DFT results

ZnCd3In2P2N8 (P1) was studied in WC (remark: doubtful: it includes the strain energy of another functional's geometry), where its ΔH_mix relative to Zn2InPN4 (Pmn21) and Cd2InPN4 (Pmn21) equals 12.83 meV per atom.